With vdW-DF-cx, we obtain for a neutral hafnium-site vacancy (VHf) (next to 3 C and 3 N) in Hf<sub>3</sub>CN<sub>2</sub> (P-3m1, No. 164) (24-atom supercell) a density of electronic states g(E) within roughly 0.4 eV on either side of the Fermi level of 0.162 states/eV per atom.

With PBE+D3, we obtain for the CdInAlO<sub>4</sub>(11-20) surface (R3m, No. 160) (thickness t = 8.4 Å) a calculated smallest direct gap of 1.131 eV.